Computed values

[r²SCAN] a-InGaZnO4, Ga atom (bonded to 4 O; 3.05 Å from the defect) at interstitial H (charge -1; as H on metal; nearest metals Ga at 1.8 Å, In at 2.0 Å, Ga at 2.9 Å, In at 2.9 Å and In at 3.0 Å) (remark: such values missed their lab check; a learned potential made the glass; usually not the lowest form at this charge): quadrupole coupling C_Q of ⁷¹Ga = 22.4 MHz, field-gradient asymmetry η = 0.19